glassy Si–Ba–O (27 at.% Si, 9.5 at.% Ba and 63.5 at.% O) was studied in r2SCAN with HSE06's shift (remark: a learned potential made the glass), where its theoretical Tauc band gap equals 6.320 eV and its real part of the refractive index at 633 nm equals 1.583.

amorphous Al40Si30Mg23P7 oxide was studied in r2SCAN+rVV10 (remark: a learned potential made the glass), where its harmonic heat capacity at 100 K equals 0.258 J/g·K, its harmonic heat capacity at 150 K equals 0.428 J/g·K, its harmonic heat capacity at 200 K equals 0.572 J/g·K, its harmonic heat capacity at 250 K equals 0.689 J/g·K, its harmonic heat capacity at room temperature equals 0.784 J/g·K and its harmonic heat capacity at 400 K equals 0.920 J/g·K.